Task: estimate the HSE06 on r2SCAN geometries result for an O atom (bonded to 1 Ga and 3 Zn; 3.86 Å from the defect) at an O vacancy holding one H (charge +1; as H on metal; the missing O was bonded to 2 In and 2 Ga; nearest metals Ga at 1.8 Å, In at 2.1 Å, Ga at 2.3 Å, In at 2.5 Å and In at 3.6 Å) in a-InGaZnO4 model prepared by cooling at 270 K/ps (remark: such values missed their lab check; a learned potential made the glass).
Answer: quadrupole coupling C_Q of ¹⁷O 2.74 MHz

Q: What does r2SCAN + dilute-defect thermodynamics give for V_Ca in calcium monosilicide (CaSi) in Cmcm, no. 63 (remark: not checked against measurements)?
A: The effective formation energy at low temperature (stoichiometric crystal) is 1.42 eV.

Task: estimate the ωB97M-V/SMD//B3LYP-D4 result for the cleavage of the Si–O bond by HF in water for the Si(OH)3-OSiH3 cluster model of SiO2 (6 additional explicit water molecules, 1 M etchant, associative mechanism) (remark: this method missed its lab check).
Answer: Gibbs energy barrier at 25 °C (largest rise from the reactants or any minimum reached first) 56.1 kJ/mol, log10 of the Eyring rate per bond in s⁻¹ (25 °C, 1 mol/L of etchant) 3.0 and log10 of the second-order Eyring rate constant per bond in L mol⁻¹ s⁻¹ (25 °C, dilute limit) 3.0

Q: What does ωB97M(2)//PBE0-D3(BJ) give for the gas-phase reaction ZnCl2(C2H4) → ZnCl2 + C2H4 (remark: not checked against measurements; a ligand is only loosely held)?
A: The bond dissociation enthalpy at 298 K is 30.5 kJ/mol.

Q: What does ωB97M(2)//PBE0-D3(BJ) give for the gas-phase reaction NbCl3 → NbCl2 + Cl (remark: not checked against measurements)?
A: The reaction enthalpy at 298 K is 414.3 kJ/mol.

Task: estimate the HSE06 result for Co_Hf in monoclinic hafnium oxide in P21/c, no. 14 (charge +1, spin 1, about C1 symmetry, nucleus: Co with 6 O at 1.83 to 2.06 Å, part of the defect and with the most spin) (remark: transition-metal guests' couplings missed their lab check; a lower, rearranged state exists; the ground state is unsure; the orbital term is left out, and may be large).
Answer: principal ⁵⁹Co hyperfine value (smallest in size) 52.3 MHz, principal ⁵⁹Co hyperfine value (middle in size) -72.9 MHz, principal ⁵⁹Co hyperfine value (largest in size) -179 MHz and core-polarization part of the isotropic ⁵⁹Co hyperfine coupling -164 MHz

Q: What does LC-ωPBE-D3(BJ)/SMD//B3LYP-D4 give for hydrolytic cleavage of the germanium–silicon bond of the SiGe model compound GeH3-SiH3 by H2O in an aqueous medium (in neat water with 3 additional explicit waters, direct route without adduct formation) (remark: this method missed its lab check; ωB97M-V's barriers for Ge and SiGe are far above those from measured etch rates)?
A: The Gibbs energy barrier at 25 °C (largest rise from the reactants or any minimum reached first) is 207.3 kJ/mol and the log10 of the Eyring rate per bond in s⁻¹ (25 °C, in pure water) is -23.5.

Q: What does LAK on r2SCAN geometries give for an O atom (bonded to 3 In and 1 Zn; 2.72 Å from the defect) at interstitial H (charge +1; as a hydroxyl; nearest metals In at 2.3 Å, Zn at 2.5 Å, In at 2.6 Å, In at 2.6 Å and In at 2.9 Å) in amorphous InZnO_x (In/Zn = 1/1) (remark: such values missed their lab check; a learned potential made the glass)?
A: The quadrupole coupling C_Q of ¹⁷O is 1.51 MHz.

Task: estimate the r²SCAN result for an O atom (bonded to 3 In and 1 Zn; 2.89 Å from the defect) at interstitial H (charge -1; as H on metal; nearest metals In at 1.8 Å, In at 2.5 Å, In at 2.9 Å, Zn at 3.3 Å and Zn at 3.5 Å) in amorphous In-Ga-Zn-O (In:Ga:Zn = 4:1:1) (remark: such values missed their lab check; a learned potential made the glass; usually not the lowest form at this charge; includes a lasting rearrangement of the glass).
Answer: quadrupole coupling C_Q of ¹⁷O -2.60 MHz and field-gradient asymmetry η 0.59

Q: What does rev-vdW-DF2 give for BHF2* → BHF* + F* on Mo(110) (remark: not checked against measurements)?
A: The reaction energy (each species adsorbed separately) is -0.25 eV.

Q: What does B2GP-PLYP-D3(BJ)//ωB97X-D3(BJ) give for the gas-phase dissociation LaOBr → LaO + Br (remark: not checked against measurements)?
A: The bond dissociation energy at 0 K is 4.36 eV.

Task: estimate the r2SCAN+rVV10 result for (Be, Ti)-codoped w-GaN with Be on 12.5% and Ti on 12.5% of cation sites (relaxed lattice parameters and positions (zero stress), one Ga36Be6Ti6N48 SQS, no configurational averaging).
Answer: mean Bader charge of Ga 1.66 e, mean Bader charge of Ti 2.04 e, mean Bader charge of Be 1.73 e and mean Bader charge of N -1.71 e

Q: What does HSE06-D3(BJ)//r2SCAN+rVV10 give for the reaction N-H* + AlMe2(OiPr) → N-AlMe2* + iPrOH (first ligand exchange) on β-Si3N4(0001) functionalized with 6.0 NH2 and 6.0 NH per square nanometer (computational cell spanning 1.50 nm^2)?
A: The lowest unoccupied level of the slab (after the step, with any gaseous product gone, relative to vacuum) is -0.90 eV.

Task: estimate the r²SCAN result for O interstitial in 4:2:3 (In:Ga:Zn) amorphous In-Ga-Zn oxide (site hosting a peroxide anion at net defect charge 0, cation–O distances 1.92 Å (Ga) and 2.08 Å (Zn) for one atom, 1.94 and 1.99 Å (both Zn) for the other) (remark: a learned potential made the glass; not checked against measurements, and a related check on crystals missed; a single hole may be bound too weakly; one site in one model).
Answer: effective correlation energy U -0.48 eV

Task: estimate the rev-vdW-DF2 result for BC on Ni-terminated δ-Ni2Si(100), indexed with b < a < c (remark: this method missed its lab check).
Answer: formation energy (against BH3(g), CH4(g) and H2(g)) 1.41 eV

Task: estimate the PBE0-D3(BJ) result for the gas-phase reaction HMe-amd → CH3NC(CH3)NH + CH3 (HMe-amd: N,N'-dimethylacetamidine) (remark: not checked against measurements).
Answer: reaction enthalpy at 298 K 324.0 kJ/mol and reaction entropy at 298 K and 1 bar 161 J/(mol K)

Task: estimate the r2SCAN+rVV10 result for B1-phase GaN with Ca occupying 12.5% and Hf occupying 12.5% of cation sites (relaxed lattice parameters and positions (zero stress), one Ga36Ca6Hf6N48 SQS, no configurational averaging).
Answer: effective coordination number of N 4.1 and mean bond length of N 2.061 Å

Q: What does transition-state theory on r2SCAN+rVV10 give for the etch step (*O)SiF3 + CF2(g) → SiF3-CF2-*O (CF2 inserting into the Si-O back bond; once the site has reacted with 1 HF) on non-crystalline SiO2 bearing 4.1 fluorine atoms per nm² (at a site with one Si that starts bonded to F at 1.56, F at 1.57, F at 1.57 and O at 1.61 Å, whose 1.61 Å bond breaks, 1.45 nm² cell) (remark: this method missed its lab check on barriers; one patch of a glass that a learned potential made; one site of one small amorphous model; the surface is metastable, as it has a lower form)?
A: The log10 of the rate of crossing the barrier in s⁻¹ (from the gas at 1 Torr, per free site, 25 °C) is -4.1, the log10 of the rate of crossing the barrier in s⁻¹ (from the gas at 1 Torr, per free site, 250 °C) is -2.3, the log10 of the rate of crossing the barrier in s⁻¹ (from the gas at 1 Torr, per free site, 600 °C) is -1.2, the log10 of the rate constant of crossing the barrier in s⁻¹ (from the adsorbed state, 25 °C) is 2.7 and the log10 of the rate constant of crossing the barrier in s⁻¹ (from the adsorbed state, 250 °C) is 5.6.

Q: What does r2SCAN+rVV10//rev-vdW-DF2 give for Mo/N-terminated β-Mo2N(001) with an adsorbed layer of NH (periodic surface cell of 1.08 square nanometres) (remark: not checked against measurements)?
A: The mean formation energy per adsorbate (0.9 per nm², against NH3(g) and H2(g)) is -0.77 eV, the mean formation energy per adsorbate (3.7 per nm², against NH3(g) and H2(g)) is -0.58 eV, the mean formation energy per adsorbate (5.6 per nm², against NH3(g) and H2(g)) is -0.32 eV, the mean formation energy per adsorbate (6.5 per nm², against NH3(g) and H2(g)) is -0.25 eV and the mean formation energy per adsorbate (16.7 per nm², against NH3(g) and H2(g)) is 0.50 eV.

Q: What does rev-vdW-DF2 give for Ni(CH3)Cl adsorbed on Al/Ni-terminated NiAl(110)?
A: The shortest bond from adsorbate Ni to surface Al is 2.41 Å, the shortest bond from adsorbate Ni to surface Ni is 2.48 Å, the shortest bond from adsorbate C to surface Al is 2.32 Å, the shortest bond from adsorbate Cl to surface Al is 2.34 Å, the Ni-C bond length within the adsorbate is 1.92 Å and the C-H bond length within the adsorbate is 1.11 Å.

Task: estimate the rev-vdW-DF2 result for the band of the antisymmetric Mo-O stretch of O bonded to Mo (one mode per cell) at the reacting site after the step Si-H* + MoO2Cl2 → Si-MoO2Cl* + HCl on H–Si(111) (one Si–H bond per surface Si) (slab model with a cell area of 1.2 nm²) (remark: not checked against measurements; the product may have lower forms).
Answer: infrared intensity (per cell, field normal to the surface) 0.0 km/mol

Q: What does PBE0-D3(BJ)//ωB97X-D3(BJ) give for the gas-phase dissociative ionization e⁻ + Ga(MeCp) → Ga + MeCp⁺ + 2 e⁻ (remark: not checked against measurements; a ground state's spin is unsure)?
A: The thermochemical threshold energy at 0 K is 11.38 eV.

Task: estimate the ωB97M-V//ωB97X-D3(BJ) result for gaseous BMe(SMe) (name: (methanethiolato)(methyl)boron) (remark: not checked against measurements).
Answer: adiabatic ionization energy 6.23 eV

Q: What does harmonic transition-state theory on r2SCAN+rVV10//rev-vdW-DF2 give for the reaction CH3CO* + O* → CH2CO* + OH* on W(110) (remark: the same calculation in rev-vdW-DF2 missed its lab check on barriers)?
A: The log10 of the forward rate constant in s⁻¹ (200 °C, per site at unit coverages) is -2.8, the log10 of the forward rate constant in s⁻¹ (300 °C, per site at unit coverages) is -0.2, the log10 of the forward rate constant in s⁻¹ (400 °C, per site at unit coverages) is 1.7 and the log10 of the backward rate constant in s⁻¹ (300 °C, per site at unit coverages) is 9.6.

Task: estimate the ωB97M-V//ωB97X-D3(BJ) result for the gas-phase reaction SiCl3(CH2CH2CH3) + cyclo[NHSiH2NHSiH2] → SiCl2(CH2CH2CH3)(cyclo[NSiH2NHSiH2]) + HCl (second reactant: a molecular model of a silazane ring of two Si; surface modeled: silicon nitride).
Answer: Eckart tunneling factor at the highest transition state (100 °C) 1, Eckart tunneling factor at the highest transition state (200 °C) 1, Eckart tunneling factor at the highest transition state (300 °C) 1 and Eckart tunneling factor at the highest transition state (400 °C) 1

Q: What does CCSD(T)//PBE0-D3(BJ) give for the gas-phase reaction BMe2Br → BMe2 + Br (remark: not checked against measurements)?
A: The bond dissociation enthalpy at 298 K is 444.2 kJ/mol.

Task: estimate the r2SCAN+rVV10 result for a free-standing (001) film of 10 cation layers cut from rutile (P42/mnm) TiO2 (2×2 cell, with 2 H2O taken up on each face per 84 Å² cell) (remark: not checked against measurements; sensitive to the arrangement of H; the k-mesh can miss a band edge).
Answer: ionisation energy (mean of both faces) 7.22 eV, electron affinity (mean of both faces) 4.69 eV and computed band gap (counting any surface states) 2.54 eV

Task: estimate the harmonic transition-state theory on RPBE//rev-vdW-DF2 result for the SiH4 + Cl → SiH3 + HCl reaction with all species adsorbed on Si/Ti-terminated Ti5Si3(0001) (remark: its magnetic state may differ from rev-vdW-DF2's; the program warned about an electronic state).
Answer: log10 of the forward rate constant in s⁻¹ (200 °C, per site at unit coverages) -15.8, log10 of the forward rate constant in s⁻¹ (300 °C, per site at unit coverages) -10.5 and log10 of the forward rate constant in s⁻¹ (400 °C, per site at unit coverages) -6.7

Task: estimate the r²SCAN result for Si (Fd-3m) with Bi on 0.463% of the Si sites (2.3×10²⁰ cm⁻³) (periodic array of neutral dopants, at the undoped r2SCAN lattice, no spin-orbit coupling) (remark: not checked against measurements).
Answer: number of free electrons per dopant 1

Q: What does rev-vdW-DF2 with HSE06 band edges give for Si_Ta in tantalum(V) nitride (Ta3N5) in Cmcm, no. 63 (8f Wyckoff site, 6 N neighbours at a mean 2.09 Å, elemental reservoirs) (remark: not checked against measurements)?
A: The formation energy with Fermi level in mid gap is 2.54 eV and the most stable charge with Fermi level in mid gap is -1 e.

Q: What does r2SCAN + a Boltzmann size-effect model give for LuRh3B2 in P6/mmm, no. 191 (monocrystalline with (10-11) top facet, current flow along [-12-10], zero surface specularity) (remark: not checked against measurements; its bulk resistivity comes from a calculation that missed its lab check)?
A: The square-wire resistivity at 295 K (5 nm wide) is 178 μΩ cm, the square-wire resistivity at 295 K (10 nm wide) is 132 μΩ cm and the square-wire resistivity at 295 K (20 nm wide) is 110 μΩ cm.

Q: What does LAK + Boltzmann transport with a constant relaxation time give for NbReSi in Ima2, no. 46 (r²SCAN geometry, c < a < b setting) (remark: the same calculation in r2SCAN missed its lab check on Hall coefficients for a constant mean free path; the mean Hall coefficient's sign depends on the scattering that is assumed)?
A: The ordinary weak-field Hall coefficient at 295 K (negative if electron-like) (field along a) is 13.4 ×10⁻¹⁰ m³/C, the ordinary weak-field Hall coefficient at 295 K (negative if electron-like) (field along b) is -15.4 ×10⁻¹⁰ m³/C, the ordinary weak-field Hall coefficient at 295 K (negative if electron-like) (field along c) is -1.55 ×10⁻¹⁰ m³/C and the ordinary weak-field Hall coefficient at 295 K (negative if electron-like) (averaged over directions) is -1.16 ×10⁻¹⁰ m³/C.